Calculated properties

Crystal & Space group & Functional & Coherence fraction κ$_C$/κ$_L$ at 300 K (r2SCAN+U, BTE) [%] & Mean fractional phonon linewidth ⟨Γ/ω⟩ at T = 300 K from r²SCAN+U [%] \\
\hline
trigonal MgNi$_2$F$_6$ & P$\bar{3}$1m, #162 & Boltzmann equation in r²SCAN+U & 3.44 & 1.2 \\
monoclinic NiTeO$_4$ & P2$_1$/c, #14 & Boltzmann equation in r²SCAN+U & 1.00 & 0.9 \\